Compound & Symmetry & Case & Method & Atomic volume [Å3/atom] \\
\hline
AsO8Si2Ta & I-4m2, no. 119 & - & GGA-PBE & 10.8 \\
Fe3Li3O8Pd & R-3m, no. 166 & - & PET-OMat-S (machine-learned potential) & 10.2 \\
SiGe & Pnma & +1% uniaxial strain along [010] & MACE-MPA-0 (machine-learned potential) & 22.0 \\
AlGaP2 & P3m1, no. 156 & [0001] axis strained uniaxially by +0.8% & PET-MAD-S 1.6 (machine-learned potential) & 20.5 \\
Cd2MgO4Zn & Cm, no. 8 & [100] axis strained uniaxially by -1.5% & GGA-PBEsol & 13.8 \\
SnGeSe4 & P-3m1 & - & r²SCAN+D3(BJ) & 24.5 \\
Fe2KO4Sc & P4/mmm, no. 123 & - & PET-OMat-S (machine-learned potential) & 13.6 \\
La4O3Sb2 & P-6m2, no. 187 & - & SevenNet-0 (machine-learned potential) & 25.3 \\